First-principles data

compound & space group & method & cell volume per atom [A^3/atom] \\
\hline
Y2SbTe & C2/m & r²SCAN+D3(BJ)-ATM & 29 \\